We ran DFT (PBEsol) on Al1 Co2 Ni1 in Pmmm and found that its formation energy is -0.18 eV per atom.
When C1 N1 Ti4 V2 in P-3m1 is calculated with DFT (PBE) (remark: doubtful: it includes the strain energy of another functional's geometry), the formation energy is -0.57 eV per atom.
We ran rev-vdW-DF2 on GeSi3C6 in R3m and found that its formation energy is 0.68 eV per atom.
In experiments on SnSe (Pnma), the formation enthalpy is -92 kJ/mol (298 K). We ran RPBE on NaCl-type SnSe (remark: doubtful: it includes the strain energy of another functional's geometry) and found that its formation energy is -0.35 eV per atom.
We ran DFT (r2SCAN) on As1 B1 in P-6m2 (remark: doubtful: it includes the strain energy of another functional's geometry) and found that its formation energy is 0.29 eV per atom.
When Al1 In3 O6 in R3 is calculated with DFT-LDA (remark: doubtful: it includes the strain energy of another functional's geometry), the formation energy is -2.20 eV per atom.
When TaRu in R-3m is calculated with TPSS (remark: doubtful: it includes the strain energy of another functional's geometry), the formation energy is 0.02 eV per atom.
We ran PET-OMat-S (machine-learned potential) on SnSi5 in C2/m and found that its formation energy is 0.10 eV per atom.
We ran rSCAN on TlGaSeTe in C2 (remark: doubtful: it includes the strain energy of another functional's geometry) and found that its formation energy is -0.33 eV per atom.
When Cd2 Mn1 S4 Zn1 in Cm is calculated with MACE-MPA-0 (machine-learned potential), the formation energy is -0.66 eV per atom.
We ran PET-OMat-S (machine-learned potential) on Co1 Cu1 Fe2 in I4/mmm and found that its formation energy is 0.07 eV per atom.
We ran DFT (PBEsol) on cubic CsPbCl3 in Pm-3m and found that its formation energy is -1.55 eV per atom.
When Be1 P2 Si1 in P-6m2 is calculated with rev-vdW-DF2, the formation energy is 0.39 eV per atom.
We ran AM05 on Mg4 S3 Te1 in P3m1 (remark: doubtful: it includes the strain energy of another functional's geometry) and found that its formation energy is -1.17 eV per atom.
When TiTa5C6 in P-3m1 is calculated with DFT (PBEsol), the formation energy is -0.73 eV per atom.
When B2NSb in C2/m is calculated with r²SCAN+rVV10, the formation energy is 0.07 eV per atom.
When As3 Ga5 P2 in Imm2 is calculated with PET-MAD-S 1.6 (machine-learned potential), the formation energy is -0.47 eV per atom.
We ran DFT (PBE) on Au2 Cu2 In3 Sn1 in Pmm2 and found that its formation energy is -0.09 eV per atom.
When Fe1 Ni1 Pd1 Pt1 in Pmm2 is calculated with revPBE (remark: doubtful: it includes the strain energy of another functional's geometry), the formation energy is -0.15 eV per atom.
We ran SevenNet-0+D3(BJ) (machine-learned potential) on O6 Pb2 Ti1 Zr1 in P4/mbm and found that its formation energy is -2.44 eV per atom.
When NiWO4 (P2/c) is measured, the formation enthalpy is -1128.4 kJ/mol (298 K). When wolframite NiWO4 is calculated with DFT (PBEsol) (remark: doubtful: it includes the strain energy of another functional's geometry), the formation energy is -1.68 eV per atom.
When N2 Nb1 V1 in P63/mmc is calculated with DFT (r2SCAN) (remark: doubtful: it includes the strain energy of another functional's geometry), the formation energy is -1.22 eV per atom.
We ran SevenNet-0 (machine-learned potential) on Sn3GeSi2N8 in Pm and found that its formation energy is -0.17 eV per atom.
When C1 Si1 (phase not stated) is measured, the formation enthalpy is -65.3 kJ/mol, or -0.338 eV/atom (298 K). We ran PBE+D2 on C1 Si1 in P63/mmc (remark: doubtful: it includes the strain energy of another functional's geometry) and found that its formation energy is 0.33 eV per atom.